Computed values

The (0001) face of V2WMo2 (R-3m) (4.4 Å slab) was studied in HSE06, where its electronic density of states near the Fermi level (within about 0.2 eV) equals 0.716 states/eV per atom.
Within GGA-PBEsol, a Sn-for-Ge substitution in Sr2Pt3Al4Ge (P-4m2) (1 out of 4) is found to have an electronic density of states near the Fermi level (within about 0.4 eV) of 0.483 states/eV per atom.
Within HISS, the (10-10) surface of CoAuCu4Sn6 (P-3m1) (7.1 Å film) is found to have a calculated E_gap of 0.00 eV.
Within HISS, the (100) face of In2GaPSb2 (I-4m2) (4.4 Å slab) is found to have a calculated E_gap of 1.54 eV.
ordered In0.75Ga0.25P0.5Sb0.5 (R3m) was studied in vdW-DF2, where its electronic density of states near the Fermi level (within about 0.2 eV) equals 0.042 states/eV per atom.
Ge substituting for P (next to 1 Ga and 3 In) in In5Ga2P2As5 (Cm) (1 in 6) was studied in HSE06, where its ΔE_sub equals 1.86 eV.
Co2AsO4Cl (P21/m) was studied in vdW-DF-cx, where its largest on-site spin moment equals 2.548 μ_B.
Nb substituting for In in InGaS3 (P61) (1 in 6) was studied in PET-OMat-S (machine-learned potential), where its ΔE_sub equals 0.24 eV.
The (100) face of La4SnSe3 (I4/mmm) (9.2 Å slab) was studied in r²SCAN, where its WF equals 2.81 eV.
Ca2AgIn (Pmma) was studied in MS1 (remark: doubtful), where its electronic density of states near the Fermi level (within about 0.2 eV) equals 0.581 states/eV per atom.
The (0001) face of MgAg3 (P63/mmc) (7.1 Å slab) was studied in AM05, where its WF equals 4.00 eV.
The (100) surface of WPtNi (I4mm) (6.8 Å film) was studied in GGA-PBEsol, where its electronic density of states near the Fermi level (within about 0.2 eV) equals 0.920 states/eV per atom, its spin polarization around the Fermi energy equals -11.15 % and its largest on-site spin moment equals 0.365 μ_B.
A neutral Cu-on-Pt antisite (11-fold site) in Pt5CuP (P4/mmm) (supercell size: 28 atoms) was studied in r2SCAN+SOC, where its electronic density of states near the Fermi level (within about 0.4 eV) equals 0.659 states/eV per atom.
Within r²SCAN, a neutral Ni vacancy in PtPdNi4 (F-43m) (24-atom cell) (remark: doubtful) is found to have an electronic density of states near the Fermi level (within about 0.4 eV) of 1.109 states/eV per atom and a total spin magnetic moment of the cell of 14.22 μ_B.
Within MACE-MPA-0 (machine-learned potential), a Cd-for-Cu substitution in wurtzite-stannite Cu2ZnGeS4 (Pmn21) (1 out of 8) is found to have a ΔE_sub of -0.05 eV.
Y2NBr3 (C2/m) was studied in r²SCAN, where its electron effective mass equals 1.36 m0.
Within GGA-PBEsol, a neutral Nb vacancy (site 1 of 4) in TaNb7As3P5 (C2) (32-atom cell, from the pure elements) is found to have a formation energy of 4.41 eV.
A Co-for-In substitution (site 2 of 2) in epsilon-InSe (1 out of 16) was studied in rVV10, where its calculated energy gap between occupied and unoccupied states equals 0.000 eV.
Within GGA-PBEsol, Ba2UMnO6 (Fm-3m) is found to have a mean atomic volume of 14.6 Å³/atom.
The (110) face of Pt4Pd5Zn (Pmmm) (9.0 Å slab) was studied in r²SCAN, where its electronic density of states near the Fermi level (within about 0.2 eV) equals 1.431 states/eV per atom.
Within HSE12s, the (11-20) surface of In3Al2PSb4 (R3m) (4.4 Å film) is found to have a calculated E_gap of 1.95 eV.
The (001) face of NbNiAs (Pnma) (7.2 Å slab) was studied in GGA-PBEsol, where its WF equals 3.95 eV.
IrPdCo2Si2 (P4mm) was studied in r²SCAN, where its total magnetic moment per atom equals 0.38 μ_B/atom.
Within r²SCAN, a neutral Sn monovacancy (4-fold site) in Sr2Rh4ZnSn3 (P-4m2) (supercell size: 30 atoms) is found to have an electronic density of states near the Fermi level (within about 0.4 eV) of 0.430 states/eV per atom.